First-principles data

Task: estimate the revPBE result for LuCoC2 (Amm2).
Answer: V/N 11.7 Å³ per atom